## MoCu2B4 (molybdenum copper boride) (Immm), +0.75% [010] uniaxial strain
PBEsol+DMFT results
largest lasting moment of a d shell in the paramagnet: 0.201 μB
largest instantaneous moment of a d shell: 1.742 μB
mass enhancement of the quasiparticles: 1.072

## Mg2SnS4 (magnesium tin sulfide) (I-42m)
BLYP+D3(BJ) results
elastic constant C13: 33.90 GPa
elastic constant C33: 49.64 GPa
elastic constant C44: 28.73 GPa
Poisson's ratio (Hill average): 0.310
longitudinal speed of sound in a polycrystal: 4.326 km/s
transverse speed of sound in a polycrystal: 2.269 km/s

## AuCuZn2 intermetallic (Pmmn), biaxial ε∥ = -2.4%, (001) plane
HSE06 results
density of states within about 0.2 eV of the Fermi level: 0.219 states/eV per atom

## Ag2PtI3Br (Amm2), cell parameters taken from K2PtI3Br
r²SCAN results
computed smallest direct gap: 0.855 eV

## Ag2Ga2STe3 (P1), P1 atomic arrangement with 58% mixed pairs
LDA results
remark: doubtful: it includes the strain energy of another functional's geometry
energy of formation: -0.18 eV/atom

## LaTaO4 (lanthanum tantalum oxide) (Pbca), biaxial ε∥ = -2.4%, (001) plane
HSE06 results
computed smallest direct gap: 4.236 eV
hole mass (harmonic mean over directions): 0.983 m_e
energy relative to the unstrained cell: 17.90 meV/atom
mean in-plane stress, positive in tension: -8.825 GPa

## PdNiCuSn (Pmmm), +1.2% shear strain between [001] and [010]
r²SCAN results
remark: without LO-TO splitting
top optical phonon: 226 cm-1

## CsRbCu2F6 (I422), at 4 GPa
rVV10 results
computed band gap: 0.00 eV

## CoAl2Ge2 (cobalt aluminum germanide) (C2/m)
MACE-MPA-0 (machine-learned potential) results
shear modulus (Hill average): 33.75 GPa
Young's modulus (Hill average): 91.14 GPa
Poisson's ratio (Hill average): 0.350
longitudinal speed of sound in a polycrystal: 5.169 km/s
transverse speed of sound in a polycrystal: 2.481 km/s
elastic Debye temperature: 332.1 K

## Ti8SnGeN4O2 (Imm2), biaxially strained by -3.6% in the (001) plane, cell otherwise fixed
r2SCAN+D3(BJ) results
density of states within about 0.4 eV of the Fermi level: 0.463 states/eV per atom

## Na2WF6 (sodium tungsten fluoride) (Immm)
PBEsol results
volume: 12.1 Å³/atom

## SnFe3 (Pm-3m)
LDA results
energy of formation: 0.15 eV/atom

## In3Al2Sb3As2 (Cm), under 2 GPa pressure
HSE06 results
longest distance from As to its first shell of neighbours: 2.632 Å
change in volume: -3.375 %

## Pd2Ga intermetallic (I4/mcm)
HSE06 results
bulk modulus: 146 GPa

## RuCo3GeSi3 (R3)
PBEsol results
computed band gap: 0.00 eV

## LiHfCoGe (lithium hafnium cobalt germanide) (F-43m)
WC results
mean electron mass: 1.29 m_e